Calculated properties

dielectric-dependent range-separated hybrid r2SCAN run on cross-layer C_TeV_Te complex in suspended monolayer 2H-MoTe2 (remark: the defect holds the carrier little better than the perfect sheet does; such values missed their lab check) finished: ε(-/2-) − Ev = 2.00 eV, Ec − ε(-/2-) = -0.09 eV, defect level ε(-1/-2) with respect to the vacuum level = -3.40 eV
r²SCAN run on 3C-SiC [F-43m], Fe on Si's site, net spin 2 μB at charge +2 and 1 μB at charge +1 (remark: the spin is unsure; one charge would lose its carrier to a band; this method missed its lab check) finished: ε(2+/+) − Ev = -0.02 eV, Ec − ε(2+/+) = 1.74 eV
dielectric-dependent range-separated hybrid r2SCAN run on Sb substitutional at the Bi site of freestanding single-layer BiOCl (remark: such values missed their lab check) finished: ε(2+/0) − Ev = 1.67 eV, Ec − ε(2+/0) = 3.26 eV, defect level ε(+2/0) with respect to the vacuum level = -7.13 eV
G0W0@r2SCAN + r2SCAN relaxation energies run on Dy2O3 [Ia-3], Cr on Dy's site, on the 8a site with 6 O neighbours at a mean 2.28 Å (remark: less sure for a partly filled d or f shell; the carriers may be the host's own; a charge may not be stable; the host's gap may be too narrow; not converged with the cell's size; not checked against measurements) finished: ε(3+/2+) − Ev = 0.60 eV
HSE06 run on zincite (zinc monoxide), Pb_Zn, net magnetization 0 μB (q = +2), 1 μB (q = +1) finished: ε(2+/+) − Ev = 1.09 eV, Ec − ε(2+/+) = 1.45 eV
r2SCAN with HSE06 band edges run on luzonite Ga3AlAs4, Nb_Al, atomically ordered alloy (remark: less sure for a partly filled d or f shell; a charge may not be stable) finished: ε(2+/+) − Ev = 0.07 eV, Ec − ε(2+/+) = 1.60 eV
DD-r2SCAN run on bixbyite diindium trioxide [Ia-3], N_O, net magnetization 2 μB (q = +3), 1 μB (q = +2) finished: ε(3+/2+) − Ev = 1.79 eV, Ec − ε(3+/2+) = 1.73 eV
DD-RSH-CAM run on rhombohedral BaTiO3 [R3m], Fe on Ti's site (remark: less sure for a partly filled d or f shell; this method missed its lab check) finished: ε(+/-) − Ev = 1.23 eV, Ec − ε(+/-) = 3.96 eV, ε(-/2-) − Ev = 3.66 eV, Ec − ε(-/2-) = 1.53 eV